Simulation summary

crystal & method & n-type doping limit below the conduction-band bottom [eV] & p-type doping limit above the valence-band top [eV] \\
\hline
brannerite-type ZnV$_{2}$O$_{6}$ & the study of doping limits (r2SCAN, against HSE06's band edges) & 0.70 & 1.76 \\